[TPSS] Hf2Zr2Se5S3, ultrathin sheet: ionization potential = 5.88 eV